Computed values

| compound | symmetry | system | lab value | functional | remark | result |
|---|---|---|---|---|---|---|
| ordered Ga₀.₅In₀.₅P | P3m1, #156 | - | - | r2SCAN | - | frequency of the lowest Γ-point optical mode (negative values denote imaginary frequencies) 47.98 1/cm |
| bct indium | - | +1.2% biaxial strain in the (001) plane | unstrained In (I4/mmm): band gap = 0 eV (a metal, no gap) | PBE+D3(BJ) | - | calculated electronic band gap 0.0 eV |
| gallium aluminum antimonide Ga₂AlSb₃ | Cm, #8 | Imm2 order | - | PET-MAD-S 1.6+D3(BJ) (machine-learned potential) | - | relative energy vs. Cc ordering -0.016 meV per atom |
| Zn3Mg3N4 | P2/m | - | - | PET-OMat-S (machine-learned potential) | without LO-TO splitting | highest phonon wavenumber at q = 0 (without LO–TO splitting) 677 1/cm |
| t-zirconium dioxide | - | +2% uniaxial strain along [001] | unstrained ZrO2 (tetragonal, P42/nmc): band gap = 5.8 eV | HSE06@PBE | - | calculated electronic band gap 6.2 eV |
| Al₃Sb₂As | P3m1, #156 | - | - | PBE | - | bulk elastic modulus 54 GPa |
| Sc₃C₂F | P3̄m1, #164 | P-3m1 order with 17% unlike pairs | - | LDA | - | N(E) within ~0.4 eV of EF 0.531 states/eV per atom |
| Sn₃TeSe₅ | P31m, #157 | - | - | PET-MAD-S 1.6 (machine-learned potential) | - | frequency of the lowest Γ-point optical mode (negative values denote imaginary frequencies) 56.76 1/cm |